Task: estimate the DFT (r2SCAN) result for A-type Tb₂O₃.
Answer: average Bader charge of Tb 2.15 e and average Bader charge of O -1.43 e

Task: estimate the DFT (r2SCAN) result for Yb₅Ge₄ in Pnma, orthorhombic.
Answer: average Bader charge of Yb 1.37 e and average Bader charge of Ge -1.71 e